First-principles data

| formula | symmetry | case | theory | remark | result | experiment |
|---|---|---|---|---|---|---|
| In4Ga2AlAs7 | C2 | +1.6% biaxial strain in the (001) plane | HSE12s | - | computed band gap 0.78 eV | - |
| Sb2SeS2 | - | sheet, +3% biaxial strain in its plane | HSE06@PBE | - | valence band maximum below the vacuum level 5.71 eV | - |
| Ag5FCl4 | I4/mmm, No. 139 | - | optB86b-vdW | doubtful: it includes the strain energy of another functional's geometry | ΔEf -0.59 eV/atom | - |
| SnHf2O | Fdd2, No. 43 | at 6 GPa | PET-OMat-S (machine-learned potential) | - | cell volume per atom 17.5 Å³/atom | - |
| Mg4RhPd2Ag | R-3m | - | SevenNet-0 (machine-learned potential) | - | compression modulus 92 GPa | - |
| ScCu5 | F-43m | - | HSE06 | - | cell volume per atom 13.7 Å³/atom | - |
| TiBaAs2 | P63/mmc, No. 194 | - | r²SCAN | - | ΔEf -1.10 eV/atom | - |
| Cd2HgSe3 | P3m1 | on the lattice of Cd2HgS3 | r²SCAN+D4 | - | computed smallest direct gap 0.529 eV | - |
| simple cubic Bi | - | - | GGA-PBEsol | - | density of electronic states g(E) within roughly 0.2 eV on either side of the Fermi level 0.537 states/eV per atom; average Fermi velocity 17.16 10⁵ m/s | - |
| GaZn2Rh | P21/m, No. 11 | - | LDA | - | density of electronic states g(E) within roughly 0.2 eV on either side of the Fermi level 0.379 states/eV per atom | - |
| Zr6AgAu | Pm-3 | - | r²SCAN | - | ρ 8.378 g cm⁻³; average nearest-neighbor distance ⟨dNN⟩ 2.831 Å; a-axis length 5.528 Å; mean Zr-site bond distance (CN = 14) 3.212 Å | - |
| MnFeGe2 | Cmmm | - | r²SCAN | doubtful: it includes the strain energy of another functional's geometry | ΔE relative to the P4/mmm ordered structure (67% unlike pairs) -1.837 meV/atom | - |
| GaAlZn4O7 | P63/mmc, No. 194 | - | r²SCAN | - | a-axis length 3.165 Å; unit cell dimension c 33.01 Å; ρ 5.454 g cm⁻³; average nearest-neighbor distance ⟨dNN⟩ 1.946 Å | - |
| SrO | P63/mmc, No. 194 | +2% biaxial strain in (11-20), no Poisson relaxation | r²SCAN | doubtful | CBM effective mass 0.35 m_e | unstrained SrO (Fm-3m): electron mass = 0.77 m_e (polaron, Hall mobility) |
| Sn2Pd5Ag5 | Pmmm, No. 47 | Pmmm chemical order, 33% hetero-pairs | MACE-MPA-0 (machine-learned potential) | - | cell volume per atom 17.5 Å³/atom | - |
| RbLiWO4 | P63 | - | AM05 | - | cell volume per atom 19.0 Å³/atom | - |